Computed values

Calculations on Ca2CdIBr5 (Cm, monoclinic) (-1.2% [010] uniaxial strain) with PET-OMAD-S+D3(BJ) (machine-learned potential) yield a strain energy per atom of 0.494 meV per atom and a stress along the uniaxial loading direction (positive for tension) of -0.448 GPa.
With r²SCAN, we obtain for ordered Mg0.5Zn0.5NaF3 (Fm-3m, cubic) an average volume per atom of 12.2 Å3/atom.
With PET-MAD-S 1.6 (machine-learned potential), we obtain for ZrIn3 (I4/mmm) (-1.2% biaxial strain in the (001) plane) a lowest ω_opt(Γ) (< 0 if imaginary) of 89.59 cm^-1.
Calculations on SrCdAsI (R-3m, rhombohedral) ((0001) biaxial strain, ε = +1%) with PET-OMat-S+D3(BJ) (machine-learned potential) yield a lowest ω_opt(Γ) (< 0 if imaginary) of 27.60 cm^-1.
With WC, we obtain for BaLaCu2Sb2 (P-3m1, trigonal) a ΔEf of -0.73 eV atom⁻¹.
With SevenNet-l3i5 (machine-learned potential), we obtain for ordered CaAuP0.5Sb0.5 (P3m1, trigonal) (pressurized to 4 GPa) a lowest ω_opt(Γ) (< 0 if imaginary) of 59.55 cm^-1.
With PBEsol, we obtain for MgZrAuPd (F-43m, cubic) (remark: without LO-TO splitting) a highest phonon wavenumber at q = 0 (without LO–TO splitting) of 254 cm^-1.
Calculations on Hf3S2Se3Te (P3m1, trigonal) ((0001) biaxial strain, ε = -2.4%) with r²SCAN yield a DOS within ~0.2 eV of EF of 0.165 states/eV per atom.
Calculations on GeTiN2O (I4mm, tetragonal) with r²SCAN+rVV10 yield a calculated minimum vertical band gap of 1.391 eV.
Calculations on TiTaNb (P3m1, trigonal) with PBEsol (remark: without LO-TO splitting) yield a highest phonon wavenumber at q = 0 (without LO–TO splitting) of 171 cm^-1.
Calculations on Li2YScI8 (C2/m, monoclinic) with HSE06+D3 yield a crystal density of 4.352 g cm⁻³, a ⟨dNN⟩ of 2.913 Å, a lattice constant a of 14.67 Å, a lattice parameter b of 8.498 Å, a unit cell dimension c of 8.721 Å and a conventional unit-cell parameter β of 125.3 deg.
Calculations on VAl (Cmcm, orthorhombic) with HSEsol yield a DOS within ~0.2 eV of EF of 0.318 states/eV per atom and an average vF of 4.606 10⁵ m/s.
Calculations on Ba3SrMg2P4 (Cm) with PBEsol yield an electron band mass of 0.38 m_e.
With LDA, we obtain for Sc3Bi2S (Immm) a ΔEf of -1.21 eV atom⁻¹.
With r²SCAN, we obtain for ordered CdS0.5Se0.25Te0.25 (R3m, rhombohedral) (-0.75% [1-100] uniaxial strain) a strain energy per atom of 0.223 meV per atom and a stress along the uniaxial loading direction (positive for tension) of -0.335 GPa.
Calculations on ordered GeS0.2Se0.4Te0.4 (I4mm, tetragonal) with MACE-MPA-0 (machine-learned potential) yield an average volume per atom of 24.6 Å3/atom.